1. Mo2SiO5 [R32]: r2SCAN formation energy -2.28 eV atom⁻¹